monoclinic Ca$_{3}$Y$_{3}$P$_{3}$Te$_{2}$S in Cm was studied in DFT-LDA, where its heat of formation equals -1.72 eV per atom.
Within GGA-PBEsol, Y substituting for Ti in B11 TiAg in P4/nmm (1 in 16) is found to have a density of electronic states g(E) within roughly 0.4 eV on either side of the Fermi level of 0.591 states/eV per atom.
Within MACE-MPA-0 (machine-learned potential), vanadium-site Ni (Ni$_{\mathrm{V}}$) (site 3 of 3) in trigonal VWN$_{2}$ in P3m1 (1 out of 12) is found to have a substitutional energy of 2.30 eV.
Within r²SCAN, monoclinic ordered Sc$_{0.4}$In$_{0.4}$Ga$_{0.2}$N in C2/m is found to have a unit-cell parameter a of 10.63 Å, a unit cell dimension b of 3.200 Å, a length of lattice vector c of 7.790 Å, a D$_{calc}$ of 6.621 g/cm³, an average nearest-neighbor distance of 2.207 Å and an interaxial angle β in the conventional cell of 119.6 degrees.
tetragonal MgIn$_{2}$Se$_{4}$(101) in I-42m (15.5-Å-thick slab) was studied in GGA-PBEsol, where its electron affinity (EA) equals 4.86 eV.
Within DFT-LDA, monoclinic CaMg$_{8}$Al$_{4}$ in C2/m is found to have a density of electronic states g(E) within roughly 0.4 eV on either side of the Fermi level of 0.407 states/eV per atom.
Within GGA-PBEsol, IrCoCu2Al6 in P3m1 is found to have an elastic stiffness coefficient c$_{33}$ of 298.5 GPa, an elastic stiffness coefficient c$_{44}$ of 78.49 GPa and a Poisson's ratio from the Hill-averaged bulk and shear moduli of 0.253.
Within r2SCAN+rVV10, Si-site Cr (Cr$_{\mathrm{Si}}$) in Zn$_{2}$SiO$_{4}$-II (1 out of 4) is found to have a net magnetic moment of the simulation cell (spin only) of 2 μ_B and a max. atomic spin moment m$_{s}$ of 1.612 μ_B.